bare TiC(100) versus amorphous SiO2 with 4.1 OH per nm², initial uptake of MoCl5 after the inhibitor (dimethylamino)trimethylsilane (100 Pa; a full layer wherever it stays), precursor at 10 Pa by transition-state theory on rev-vdW-DF2//r2SCAN+rVV10 (no better than guessing on published processes) (remark: this method missed its lab check on sticking probabilities; first steps on ideal surfaces, not a film's selectivity; one patch of a glass that a learned potential made; the slab has a lower form; this approach missed its lab check on selectivity) => log10 of the uptake rate on TiC(100) over that on SiO2 (250 °C) 17.3